Computed values

MnSe in R-3m (+1% biaxial strain in the (0001) plane) was studied in PBE, where its total magnetic moment per atom equals 0.00 μB per atom.